First-principles data

compound; space group; system; theory; remark; result
Cu2Mg3Cl8; C2/m; -; r2SCAN+rVV10; -; formation enthalpy -1.72 eV/atom
zinc-blende ZnS; F-43m; -; r²SCAN; -; shortest Zn–S distance 2.33 Å
fluorite-type NiSi2; -; dilute Ru impurity; r²SCAN; it replaces Ni; "solution energy at the solubility limit -0.05 eV; volume change ΔV 3.4 Å³ per solute atom"
AgCuHgGeS4; I-4, no. 82; Al_Ge center, in the growth environment that most promotes this defect; r2SCAN with HSE06 band edges; -; formation energy ΔE_f with the Fermi level at the center of the bandgap 0.67 eV